First-principles data

formula & symmetry & method & heat of formation [eV per atom] & experimental value \\
\hline
LiV2O4 & Cm & r2SCAN+U & -2.49 & - \\
rhombohedral nickel ditelluride & R$\bar{3}$m, No. 166 & r2SCAN & -0.21 & NiTe2 (P-3m1): formation enthalpy = -21 kcal/mol (298 K) \\